Simulation summary

compound; system; functional; remark; result
α-cristobalite SiO2(101) slab terminated by 4.9 single Si–OH groups per nm² of surface; etch step (*CH2)SiF(CH3)2 + HF(g) + H2O(g) → *CH3 + H2O(g) + SiF2(CH3)2(g) (HF breaking the last Si-C back bond, with H2O as the proton's relay), 1.63 nm² surface cell; r²SCAN+rVV10; not checked against measurements; "co-adsorption energy of both molecules before reaction (negative if bound) -1.35 eV; reaction energy (from the separated reactants to the separated products) -1.11 eV; reaction energy (from the separated reactants to the separated products, at the best site found) -1.17 eV; reaction energy (from the separated reactants to the adsorbed products, before desorption) -2.21 eV; desorption energy of both gaseous products 1.11 eV"
β-Si3N4(0001) slab capped with 6.0 NH2/nm² and 6.0 NH/nm²; "etch step (*N)2ZrF2 + HF(g) + H2O(g) → (*N)ZrF3 + *NH + H2O(g) (HF breaking the Zr-N back bond, with H2O as the proton's relay; once the site has reacted with 1 HF; Zr in place of the reacting Si atom; the site also has a dative bond to *NH; the site also has a dative bond to *NH2), 1.50 nm² surface cell"; RPBE//r²SCAN+rVV10; "not checked against measurements; a proton is already shared or passed in the adsorbed state"; co-adsorption energy of both molecules before reaction (negative if bound) -0.72 eV